Y4TaN5 [I4], (001) surface, ending in N over Y4N4 and, on the other side, ending in Ta over Y4N4; DFT (r2SCAN); avg. surface energy γ_s: 1.12 J/m²; average isotropic surface stress (positive = tensile): 1.8 N/m
Hf2 Nb1 Si2(110) surface [P4/mbm], terminated by Hf over 2 Nb and, on the other side, terminated by Si over Hf₂Si₂; DFT (r2SCAN); avg. surface energy γ_s: 2.70 J/m²; average isotropic surface stress (positive = tensile): 2.5 N/m
As2 Cu5(010) surface [Ibam], terminated by Cu over Cu and As and, on the other side, terminated by Cu over As; DFT (r2SCAN); avg. surface energy γ_s: 0.91 J/m²; average isotropic surface stress (positive = tensile): 2.4 N/m
Ce3 Ge4 Li4(001) surface [Immm], terminated by half a layer of Ce over 2 Li and, on the other side, terminated by half a layer of Ce over CeGe₂; DFT (r2SCAN); avg. surface energy γ_s: 1.01 J/m²; average isotropic surface stress (positive = tensile): 0.6 N/m
Al1 Pd2 Sr2(100) surface [Fdd2], terminated by half a layer of Al over Sr; DFT (r2SCAN); avg. surface energy γ_s: 0.84 J/m²; average isotropic surface stress (positive = tensile): 0.9 N/m
Mg1 Nb1 Pd6(100) surface [P4/mmm], terminated by 4 Pd over MgNbPd₂ and, on the other side, terminated by MgNbPd₂ over 4 Pd; DFT (r2SCAN); avg. surface energy γ_s: 1.93 J/m²; average isotropic surface stress (positive = tensile): 1.6 N/m
N6 Ti4 Y1(001) surface [Cmcm], terminated by N over Ti and, on the other side, terminated by YN over N; DFT (r2SCAN); avg. surface energy γ_s: 1.92 J/m²; average isotropic surface stress (positive = tensile): -1.8 N/m
B3 Ca1 W1(001) surface [P2₁/m], terminated by B over B and, on the other side, terminated by Ca over W; DFT (r2SCAN); avg. surface energy γ_s: 2.15 J/m²; average isotropic surface stress (positive = tensile): 0.0 N/m
C1 Si1 V3(010) surface [Cmcm], terminated by 2 Si over 2 V and, on the other side, terminated by 2 V over V; DFT (r2SCAN); avg. surface energy γ_s: 2.95 J/m²; average isotropic surface stress (positive = tensile): 2.1 N/m
B2 Ir3 Y1(101̄1) surface [P6/mmm], terminated by Ir over B and, on the other side, terminated by B over YIr₂; DFT (r2SCAN); avg. surface energy γ_s: 1.96 J/m²; average isotropic surface stress (positive = tensile): 0.2 N/m
ordered CaPt₂Ga₁.₅Al₀.₅(101) surface [P4̄m2], terminated by 2 Ca over PtAl and, on the other side, terminated by PtGa over PtGa and PtGa; DFT (r2SCAN); avg. surface energy γ_s: 1.24 J/m²; average isotropic surface stress (positive = tensile): 0.6 N/m
La1 Pt2 Sn2(001) surface [P2₁/m], terminated by Pt over 2 Sn and, on the other side, terminated by La over Sn; DFT (r2SCAN); avg. surface energy γ_s: 1.25 J/m²; average isotropic surface stress (positive = tensile): -0.4 N/m